First-principles data

r2SCAN predicts that Na<sub>i</sub> in WC [P-6m2] (remark: not checked against measurements) has a solution energy (against bulk Na) of 11.53 eV. rev-vdW-DF2//r2SCAN+rVV10 predicts that OH on the clean, siloxane-closed (0001) surface of α-quartz SiO<sub>2</sub> (coverage 0.70 per nm², intact) (remark: not checked against measurements; a bond of the surface opens) has an adsorption energy (negative if bound) of -1.14 eV.